We ran ωB97X-D3(BJ) on gaseous AsS (name: arsenic monosulfide) and found that its Hirshfeld charge of the arsenic atom is 0.16 e, its Hirshfeld charge of the sulfur atom is -0.16 e, its unpaired spin population on arsenic from Hirshfeld analysis is 0.71 and its unpaired spin population on sulfur from Hirshfeld analysis is 0.29.
We ran ωB97X-D3(BJ) on gaseous AsF5 (name: arsenic pentafluoride) and found that its Hirshfeld charge of the arsenic atom is 0.76 e, its least positive fluorine partial atomic charge (Hirshfeld) is -0.18 e and its maximum F partial atomic charge (Hirshfeld) is -0.14 e.
When gaseous As(vinyl)⁻ (doublet, anion of: vinylarsenic) is calculated with ωB97X-D3(BJ), the Hirshfeld charge of the arsenic atom is -0.56 e, the net charge on the vinyl ligand from Hirshfeld population analysis is -0.44 e, the unpaired spin population on arsenic from Hirshfeld analysis is 0.92 and the Hirshfeld ρ_spin(vinyl) is 0.09.
When gaseous AsH2(SMe)⁻ (doublet, anion of: (methanethiolato)arsine) is calculated with ωB97X-D3(BJ), the Hirshfeld charge of the arsenic atom is -0.28 e, the Hirshfeld partial charge of each terminal H ligand at the As center is -0.06 e, the Hirshfeld charge on the methanethiolato ligand is -0.59 e, the unpaired spin population on arsenic from Hirshfeld analysis is 0.60, the Hirshfeld spin population per terminal H on the central As is 0.02 and the Hirshfeld spin population on the methanethiolato ligand is 0.36.
We ran ωB97X-D3(BJ) on gaseous As(OMe)3 (name: trimethoxyarsine) and found that its Hirshfeld charge of the arsenic atom is 0.44 e, its min. Hirshfeld charge, single OCH3 ligand is -0.15 e and its most positive Hirshfeld (stockholder) charge on a coordinated methoxy group is -0.14 e.
When gaseous As(OH)2 (name: dihydroxoarsenic) is calculated with ωB97X-D3(BJ), the Hirshfeld charge of the arsenic atom is 0.28 e, the algebraically smallest sum of Hirshfeld atomic charges over one hydroxo ligand is -0.14 e, the max. Hirshfeld charge per OH ligand is -0.13 e, the unpaired spin population on arsenic from Hirshfeld analysis is 0.80, the minimum Hirshfeld spin population ρ_s of an individual OH ligand is 0.09 and the maximum Hirshfeld spin population on a single hydroxo ligand is 0.11.
We ran ωB97X-D3(BJ) on gaseous AsOBr2⁺ (singlet, rearranged, cation of: dibromooxoarsenic) and found that its Hirshfeld charge of the arsenic atom is 0.71 e, its Hirshfeld charge of the oxygen atom is -0.16 e, its least positive bromine partial atomic charge (Hirshfeld) is 0.17 e and its maximum Br partial atomic charge (Hirshfeld) is 0.28 e.
We ran ωB97X-D3(BJ) on gaseous As(CF3)2⁻ (singlet, anion of: bis(trifluoromethyl)arsenic) and found that its Hirshfeld charge of the arsenic atom is -0.35 e and its Hirshfeld charge on each trifluoromethyl ligand is -0.32 e.
When gaseous AsOF2 (name: difluorooxoarsenic) is calculated with ωB97X-D3(BJ), the Hirshfeld charge of the arsenic atom is 0.59 e, the Hirshfeld charge of the oxygen atom is -0.25 e, the partial charge per F atom (Hirshfeld) is -0.17 e, the unpaired spin population on arsenic from Hirshfeld analysis is 0.31, the unpaired spin population on oxygen from Hirshfeld analysis is 0.56 and the Hirshfeld spin population on each F atom is 0.07.
We ran ωB97X-D3(BJ) on gaseous AsHMe⁻ (singlet, anion of: hydrido(methyl)arsenic) and found that its Hirshfeld charge of the arsenic atom is -0.63 e, its Hirshfeld atomic charge of the terminal H on the As centre is -0.11 e and its Hirshfeld fragment charge of the CH3 ligand is -0.27 e.
We ran ωB97X-D3(BJ) on gaseous AsFBr⁻ (singlet, anion of: bromofluoroarsenic) (remark: a ground state's spin is unsure) and found that its Hirshfeld charge of the arsenic atom is -0.32 e, its Hirshfeld charge of the fluorine atom is -0.31 e and its Hirshfeld charge of the bromine atom is -0.37 e.
When gaseous AsH(NH2)⁻ (singlet, anion of: amidohydridoarsenic) is calculated with ωB97X-D3(BJ), the Hirshfeld charge of the arsenic atom is -0.59 e, the Hirshfeld atomic charge of the terminal H on the As centre is -0.13 e and the sum of Hirshfeld atomic charges in the amido ligand is -0.28 e.
We ran ωB97X-D3(BJ) on gaseous AsClBr2 (name: dibromochloroarsine) and found that its Hirshfeld charge of the arsenic atom is 0.32 e, its Hirshfeld charge of the chlorine atom is -0.12 e and its partial charge per Br atom (Hirshfeld) is -0.10 e.
When gaseous AsO2(OH)⁻ (doublet, anion of: hydroxodioxoarsenic) is calculated with ωB97X-D3(BJ), the Hirshfeld charge of the arsenic atom is 0.28 e, the lowest Hirshfeld charge of any monatomic O ligand on the As centre is -0.53 e, the highest net Hirshfeld charge among O atoms bonded only to the central As is -0.51 e, the Hirshfeld charge on the OH ligand is -0.24 e, the unpaired spin population on arsenic from Hirshfeld analysis is 0.44 and the lowest Hirshfeld spin on a single terminal O at the As centre is 0.22.
We ran ωB97X-D3(BJ) on gaseous AsH2Et⁺ (doublet, cation of: ethylarsine) and found that its Hirshfeld charge of the arsenic atom is 0.57 e, its Hirshfeld partial charge of each terminal H ligand at the As center is 0.08 e, its Hirshfeld partial charge on the ethyl (Et) ligand is 0.27 e, its unpaired spin population on arsenic from Hirshfeld analysis is 0.78, its Hirshfeld spin population per terminal H on the central As is 0.04 and its Hirshfeld spin population of the C2H5 ligand is 0.14.
When gaseous AsH2(OiPr)⁺ (doublet, cation of: isopropoxyarsine) is calculated with ωB97X-D3(BJ) (remark: the ion is at best metastable), the Hirshfeld charge of the arsenic atom is 0.60 e, the Hirshfeld partial charge of each terminal H ligand at the As center is 0.08 e, the sum of Hirshfeld atomic charges over the isopropoxido ligand is 0.23 e, the unpaired spin population on arsenic from Hirshfeld analysis is 0.57, the Hirshfeld spin population per terminal H on the central As is 0.07 and the isopropoxide Hirshfeld spin population is 0.30.
We ran ωB97X-D3(BJ) on gaseous AsMe⁺ (doublet, cation of: methylarsenic) and found that its Hirshfeld charge of the arsenic atom is 0.79 e, its Hirshfeld fragment charge of the CH3 ligand is 0.21 e, its unpaired spin population on arsenic from Hirshfeld analysis is 0.91 and its Hirshfeld spin population of the methyl group is 0.09.
We ran ωB97X-D3(BJ) on gaseous AsF2 (name: arsenic difluoride) and found that its Hirshfeld charge of the arsenic atom is 0.40 e, its partial charge per F atom (Hirshfeld) is -0.20 e, its unpaired spin population on arsenic from Hirshfeld analysis is 0.85 and its Hirshfeld spin population on each F atom is 0.07.
We ran ωB97X-D3(BJ) on gaseous AsOCl2 (name: dichlorooxoarsenic) and found that its Hirshfeld charge of the arsenic atom is 0.46 e, its Hirshfeld charge of the oxygen atom is -0.30 e, its partial charge per Cl atom (Hirshfeld) is -0.08 e, its unpaired spin population on arsenic from Hirshfeld analysis is 0.33, its unpaired spin population on oxygen from Hirshfeld analysis is 0.41 and its Hirshfeld spin population on each Cl atom is 0.13.
When gaseous AsI3⁺ (doublet, cation of: arsenic triiodide) is calculated with ωB97X-D3(BJ), the Hirshfeld charge of the arsenic atom is 0.30 e, the partial charge per I atom (Hirshfeld) is 0.23 e, the unpaired spin population on arsenic from Hirshfeld analysis is 0.38 and the Hirshfeld spin population on each I atom is 0.20.
When gaseous As(tBu)⁻ (doublet, anion of: (tert-butyl)arsenic) is calculated with ωB97X-D3(BJ), the Hirshfeld charge of the arsenic atom is -0.59 e, the Hirshfeld (stockholder) charge of the tertiary butyl group is -0.41 e, the unpaired spin population on arsenic from Hirshfeld analysis is 0.89 and the Hirshfeld spin population on the tert-butyl ligand is 0.11.
We ran ωB97X-D3(BJ) on gaseous AsH2Br⁻ (doublet, anion of: bromoarsine) and found that its Hirshfeld charge of the arsenic atom is -0.20 e, its partial charge per H atom (Hirshfeld) is -0.06 e, its Hirshfeld charge of the bromine atom is -0.69 e, its unpaired spin population on arsenic from Hirshfeld analysis is 0.74, its Hirshfeld spin population on each H atom is 0.02 and its unpaired spin population on bromine from Hirshfeld analysis is 0.22.
We ran ωB97X-D3(BJ) on gaseous AsO2Br (name: bromodioxoarsenic) and found that its Hirshfeld charge of the arsenic atom is 0.64 e, its partial charge per O atom (Hirshfeld) is -0.33 e and its Hirshfeld charge of the bromine atom is 0.03 e.
When gaseous As(tBu) (name: (tert-butyl)arsenic) is calculated with ωB97X-D3(BJ), the Hirshfeld charge of the arsenic atom is 0.05 e, the Hirshfeld (stockholder) charge of the tertiary butyl group is -0.05 e, the unpaired spin population on arsenic from Hirshfeld analysis is 1.81 and the Hirshfeld spin population on the tert-butyl ligand is 0.19.